Relaxed structures from a DFT study of the aqueous cleavage of the Si-N bond of Si(NH2)2(OH)-N(SiH3)2 (a cluster model of silicon nitride) by OH⁻; 3 further explicit waters

They can include metastable forms and fragments. Learned potentials proposed many of the starting structures.

An intermediate (18 H, 3 N, 5 O and 3 Si atoms, charge -1, singlet), relaxed in B3LYP-D4 in a continuum of water:
29
pbc="F F F"
N -1.272 -0.431 1.519
Si 0.276 -0.151 0.116
N 1.732 0.107 -1.341
O 1.164 -1.265 0.849
N -0.841 -0.735 -1.153
Si -1.828 0.43 -1.95
Si -0.862 -2.426 -1.483
O 0.961 1.889 2.927
O 0.231 1.431 0.405
O 0.961 3.346 -1.16
O 1.644 -0.845 3.335
H -2.1 0.128 1.303
H -1.571 -1.406 1.586
H 1.995 -0.778 -1.78
H 1.456 0.748 -2.088
H 1.431 -1.047 2.346
H -2.732 1.146 -1.009
H -1.022 1.47 -2.647
H -2.674 -0.245 -2.967
H 0.467 -2.932 -1.921
H -1.261 -3.231 -0.296
H -1.836 -2.709 -2.569
H 2.581 0.493 -0.921
H 0.68 2.567 -0.561
H -0.96 -0.15 2.452
H 0.517 3.172 -2.002
H 0.674 1.765 1.972
H 0.971 -1.321 3.843
H 1.218 0.981 3.197
